* LaNRh₂Si₂ in I4/mmm, biaxially strained by +3% in the (100) plane: OFR2 density of states N(E) averaged over approximately EF ± 0.2 eV 0.417 states/eV per atom, E_strained − E_unstrained 23.26 meV per atom, direction-averaged in-plane stress σip (positive for tension) 7.706 GPa